Simulation summary

optB88-vdW//r2SCAN+rVV10 gives the reaction [C6H5S]* + Hf(NMe2)4 → NMe2* + [C6H5S]Hf(NMe2)3 (Hf(NMe2)4 = tetrakis(dimethylamido)hafnium) at a full inhibitor layer of benzenethiol (bound by PhSH → C6H5S* + ½ H2; 5.4 per nm²), less one molecule per cell, on clean Cu(111) (A = 1.48 nm² per cell) (remark: not checked against measurements; a higher saddle may lie on the way; an inhibitor lifts off the surface, over an unknown barrier; from a constrained structure, not a true saddle) a transition-state energy referenced to the reactants at infinite separation of 1.13 eV and a reaction barrier from the adsorbed state of 1.96 eV.

ωB97M-V//r2SCAN+rVV10 predicts that the reaction O-H* + TiCl4 → O-TiCl3* + HCl at a full inhibitor layer of acetic acid (bound by AcOH + OH* → C2H3O2* + H2O; 3.4 per nm²), less one molecule per cell, on amorphous SiO₂ with 4.1 OH/nm² (A = 1.45 nm² per cell) (remark: not checked against measurements; one patch of a glass that a learned potential made; the slab has a lower form) has a transition-state energy referenced to the reactants at infinite separation of 0.18 eV, a reaction barrier from the adsorbed state of 1.05 eV, a reaction energy from the separated reactants to the adsorbed products of -0.59 eV and a net reaction energy with reactants and products at infinite separation of -0.22 eV.

rev-vdW-DF2//r2SCAN+rVV10 predicts that the reaction C2H3O2* + H2O → AcOH + OH* at a full inhibitor layer of acetic acid (bound by AcOH + OH* → C2H3O2* + H2O; 3.4 per nm²) on amorphous WO₃ with 4.1 OH/nm² (model of the native oxide on W) (A = 1.46 nm² per cell) (remark: r2SCAN+rVV10 missed its lab check on layers' densities and losses; a higher saddle may lie on the way; one patch of a glass that a learned potential made) has a transition-state energy referenced to the reactants at infinite separation of 0.95 eV.

HSE06-D3(BJ)//r2SCAN+rVV10 gives the reaction [CH3O3S]* + Ru(tmm)(CO)3 → [CH3O3S]Ru(tmm)(CO)2* + CO (Ru(tmm)(CO)3 = tricarbonyl(trimethylenemethane)ruthenium) at a full inhibitor layer of methanesulfonic acid (bound by MeSO3H + NH2* → CH3SO3* + NH3; 3.4 per nm²) on amorphous Si₃N₄ surface with 4.3 NH₂ nm⁻² and 4.3 NH nm⁻² (A = 1.16 nm² per cell) (remark: not checked against measurements; an unconfirmed saddle; its edge-sharing tetrahedra may be unusually reactive; one patch of a glass that a learned potential made; the slab has a lower form) a transition-state energy referenced to the reactants at infinite separation of 1.28 eV and a reaction barrier from the adsorbed state of 1.96 eV.

rev-vdW-DF2 on r2SCAN+rVV10 geometries gives the reaction Al-N + NH3 → Al-NH2 + H-N of one molecule with one Al-N bond in AlN (amorphous) (at one 1.86 Å bond picked for a low product, with the attacked Al bonded to 4 N, and the leaving N to 4 Al at angles of 94°, 101° and 139° to the bond) (remark: barely checked against measurements; a learned potential made the glass; other bonds change too; probably about 0.2 eV too low, to judge by coupled cluster on molecules; the search is unsure in glasses with a metal; the attacked bond doesn't fully break; includes a lasting rearrangement of the glass) an ETS (vs. free gas + empty glass) of 1.19 eV.

PBE0-D3(BJ) on r2SCAN+rVV10 geometries predicts that the reaction Zr-O + H2 → Zr-H + H-O of one molecule with one Zr-O bond in ZrO₂ (amorphous) (breaking one 2.01 Å bond, chosen for its low saddle-point energy, between an attacked Zr with 7 O ligands and a leaving O linking 2 Zr at an angle of 150°) (remark: barely checked against measurements; a learned potential made the glass; other bonds change too; probably about 0.2 eV too low, to judge by coupled cluster on molecules; the search is unsure in glasses with a metal; the attacked bond doesn't fully break) has an ETS (vs. free gas + empty glass) of 0.87 eV and a ΔE‡ relative to the molecule's lowest minimum beside the bond of 0.64 eV.

r2SCAN+rVV10 predicts that the reaction [C2H6N]* + RuCp2 → C5H5* + [C2H6N]Ru(C5H5) (RuCp2 = bis(cyclopentadienyl)ruthenium) at a full inhibitor layer of bis(dimethylamino)dimethylsilane (bound by SiMe2(NMe2)2 → SiC4H12N* + C2H6N*; 1.1 per nm²) on TiN(100) (clean surface) (A = 1.78 nm² per cell) (remark: not checked against measurements; a structure isn't fully relaxed; from a constrained structure, not a true saddle) has a transition-state energy referenced to the reactants at infinite separation of 2.95 eV.

optB88-vdW//r2SCAN+rVV10 gives the reaction Ru(EtCp)2 → C14H17Ru* + H* (by C-H scission, with the H going to the surface's O; Ru(EtCp)2 = bis(ethylcyclopentadienyl)ruthenium) on Ru(0001), with a quarter layer of O in hcp hollows (2×2) (1.01 nm² cell) (remark: r2SCAN+rVV10 missed its lab check on barriers; a higher saddle may lie on the way; the saddle covers only part of the step) a transition-state energy referenced to the reactants at infinite separation of -0.71 eV.